In<sub>3</sub>AlHg<sub>2</sub>Y<sub>6</sub> (I4mm, No. 107) was studied in DFT-PBEsol, where its formation energy equals -0.6 eV per atom.

Ba3ZrAl2O9 (P-3m1) was studied in DFT-r2SCAN, where its formation energy equals -3.0 eV per atom.

Ga<sub>3</sub>PSb<sub>2</sub> (Imm2, No. 44) was studied in PET-OMat-S (machine-learned potential), where its formation energy equals -0.2 eV per atom.

Cd3Zn2Se2S2Te (Imm2) was studied in DFT-HSE06, where its formation energy equals -0.8 eV per atom.

Within DFT-r2SCAN, Au<sub>2</sub>PtBa<sub>3</sub>P<sub>3</sub> (R32, No. 155) is found to have a formation energy of -1.1 eV per atom.

Within r2SCAN+SOC, Ag<sub>5</sub>Sr (F-43m, No. 216) is found to have a formation energy of -0.1 eV per atom.

BaCaSbF (P4/nmm) was studied in DFT-r2SCAN, where its formation energy equals -2.3 eV per atom.

AgInTe2 (I-42d) was studied in DFT-PBEsol, where its formation energy equals -0.2 eV per atom. As measured, it has a formation enthalpy of -123 kJ/mol.

Within DFT-HSE06, ZnHfIn (I4mm, No. 107) is found to have a formation energy of -0.1 eV per atom.

Within r2SCAN+SOC, Cd<sub>2</sub>CaK<sub>2</sub>Te<sub>4</sub> (C2/m, No. 12) (remark: doubtful: it includes the strain energy of another functional's geometry) is found to have a formation energy of -1.1 eV per atom.

Within DFT-PBEsol, Sn<sub>2</sub>GeSi<sub>6</sub>C (Cm, No. 8) is found to have a formation energy of 0.3 eV per atom.

Within DFT-PBEsol, VZr<sub>3</sub>C<sub>2</sub>N<sub>2</sub> (R-3m, No. 166) (remark: not the ground state; doubtful) is found to have a formation energy of -1.2 eV per atom.